First-principles data

r2SCAN shifted to the HSE06 gap run on LiGeVO5 (space group P21/m) finished: 589 nm refractive index along an indicatrix axis inclined at 13° to a = 1.93, nb(589 nm) = 2.01, refractive index n for 589 nm light polarised at 18° to the c axis = 2.06
r2SCAN+U shifted to the HSE06 gap run on Ruddlesden-Popper Sr₃Fe₂O₆ finished: refractive index perpendicular to the c axis at 589 nm = 2.12, refractive index along the c axis at 589 nm = 2.02
r2SCAN shifted to the HSE06 gap run on Cs3PdH5 (space group P4/mbm) finished: refractive index perpendicular to the c axis at 589 nm = 1.87, refractive index along the c axis at 589 nm = 1.89
r2SCAN shifted to the HSE06 gap run on Cd₂ZrSnO₆ (space group R3) finished: refractive index perpendicular to the c axis at 589 nm = 2.10, refractive index along the c axis at 589 nm = 2.05
r2SCAN+rVV10 shifted to the HSE06 gap run on C13H15ClN4O3 (space group P1) finished: 589 nm refractive index along an indicatrix axis inclined at 21° to a = 1.53, refractive index n for 589 nm light polarised at 35° to the c axis = 1.77, index of refraction at 49° to the b-axis for a wavelength of 589 nm = 1.78
r2SCAN+U shifted to the HSE06 gap run on RbNa₂UCl₆ (space group R3) finished: refractive index perpendicular to the c axis at 589 nm = 1.69, refractive index along the c axis at 589 nm = 1.68
r2SCAN shifted to the HSE06 gap run on YWN₃ (space group C2/c) finished: 589 nm refractive index along an indicatrix axis inclined at 23° to a = 2.63, nb(589 nm) = 2.66, refractive index n for 589 nm light polarised at 45° to the c axis = 2.75
r2SCAN+rVV10 shifted to the HSE06 gap run on C10H12N4O5S (space group P1) finished: 589 nm refractive index along an indicatrix axis inclined at 49° to a = 1.56, refractive index n for 589 nm light polarised at 36° to the c axis = 1.90, index of refraction at 39° to the b-axis for a wavelength of 589 nm = 1.92
r2SCAN shifted to the HSE06 gap with spin–orbit coupling run on NaPbAs (space group P6₃mc) finished: refractive index perpendicular to the c axis at 589 nm = 4.51, refractive index along the c axis at 589 nm = 3.44
r2SCAN+rVV10 shifted to the HSE06 gap run on K₃Na₂SnP₃ (space group Cmce) finished: na(589 nm) = 3.02, nb(589 nm) = 2.94, refractive index along the c axis at 589 nm = 2.90
r2SCAN+rVV10 shifted to the HSE06 gap run on ZnIn₂F₄ (space group P2₁/m) finished: 589 nm refractive index along an indicatrix axis inclined at 26° to a = 2.26, refractive index n for 589 nm light polarised at 20° to the c axis = 2.83, nb(589 nm) = 3.19
r2SCAN shifted to the HSE06 gap run on Ca2RuP4 (space group Pbca) finished: na(589 nm) = 3.56, nb(589 nm) = 4.16, refractive index along the c axis at 589 nm = 3.52
r2SCAN+rVV10 shifted to the HSE06 gap run on PuPS₄ (space group P1̄) finished: refractive index n for 589 nm light polarised at 17° to the c axis = 2.23, index of refraction at 13° to the b-axis for a wavelength of 589 nm = 2.36, refractive index nearly perpendicular to (100) at a wavelength of 589 nm = 2.44
r2SCAN shifted to the HSE06 gap run on Ca2InGaO5 (space group Cmc21) finished: na(589 nm) = 1.92, nb(589 nm) = 1.90, refractive index along the c axis at 589 nm = 1.91
r2SCAN+rVV10 shifted to the HSE06 gap run on O (space group Fmmm) finished: na(589 nm) = 1.46, nb(589 nm) = 1.57, refractive index along the c axis at 589 nm = 1.70; vs lab value: O2 (solid): refractive index 1.25 (4 K)
r2SCAN+rVV10 shifted to the HSE06 gap run on C₂₈H₃₀MnN₄O₈ (space group P1̄) finished: refractive index n for 589 nm light polarised at 51° to the c axis = 1.53, index of refraction at 24° to the b-axis for a wavelength of 589 nm = 1.80, 589 nm refractive index along an indicatrix axis inclined at 28° to a = 1.87
r2SCAN shifted to the HSE06 gap with spin–orbit coupling run on WMoTe2Se2 (space group P3m1) finished: refractive index perpendicular to the c axis at 589 nm = 4.98, refractive index along the c axis at 589 nm = 3.71
r2SCAN shifted to the HSE06 gap run on La(H2PO2)3 (space group P-1) finished: index of refraction at 42° to the b-axis for a wavelength of 589 nm = 1.64, refractive index n for 589 nm light polarised at 45° to the c axis = 1.66, 589 nm refractive index along an indicatrix axis inclined at 46° to a = 1.66
r2SCAN shifted to the HSE06 gap run on Rb₂Mg₃PaF₁₂ (space group R3̄m) finished: refractive index perpendicular to the c axis at 589 nm = 1.45, refractive index along the c axis at 589 nm = 1.44
r2SCAN+U shifted to the HSE06 gap run on Ba₄Mn₃TiO₁₂ (space group R3̄m) finished: refractive index perpendicular to the c axis at 589 nm = 2.34, refractive index along the c axis at 589 nm = 2.46
r2SCAN+rVV10 shifted to the HSE06 gap run on C₉H₁₄Br₂O₂ (space group P1̄) finished: refractive index n for 589 nm light polarised at 40° to the c axis = 1.63, 589 nm refractive index along an indicatrix axis inclined at 37° to a = 1.70, index of refraction at 31° to the b-axis for a wavelength of 589 nm = 1.71
r2SCAN+rVV10 shifted to the HSE06 gap run on C₅H₄ClN₃O₂ (space group Pnma) finished: na(589 nm) = 2.15, nb(589 nm) = 1.53, refractive index along the c axis at 589 nm = 2.21
r2SCAN+rVV10 shifted to the HSE06 gap run on K₃Pb₂USe₆ (space group C2/m) finished: n(589 nm, E ⊥ ab) = 2.57, nb(589 nm) = 3.11, na(589 nm) = 3.16
r2SCAN shifted to the HSE06 gap run on ScSnF5 (space group C2/c) finished: nb(589 nm) = 1.62, refractive index nearly perpendicular to (100) at a wavelength of 589 nm = 1.68, refractive index n for 589 nm light polarised at 3° to the c axis = 1.70